## an O vacancy near the interface of HfSiO4 on Si(001), 2.7 Å into the amorphous HfSiO4 from interface 1, the upper (001) face of Si against HfSiO4, at a site bonded to 2 Hf + 1 Si
TASK results
remark: one site in one model; shallow levels aren't counted; includes a wider rearrangement of the stack; a lower structure may be missing
most stable defect charge state with the Fermi energy at the top of the silicon valence band: 2 e
q(E$_F$ = E$_C$), Si: 0.00 e

## H_i in the interfacial region of Si$_4$O$_5$N$_2$ on Si(001), 0.0 Å into the amorphous Si4O5N2 from interface 1, bonded to 1 Si at charge +1, bonded to 1 Si at charge -1
r2SCAN results
remark: one site in one model; shallow levels aren't counted; includes a wider rearrangement of the stack; its rebonding leaves an atom further out short of a bond
most stable defect charge state with the Fermi energy at the top of the silicon valence band: 1 e
q(E$_F$ = E$_C$), Si: -1 e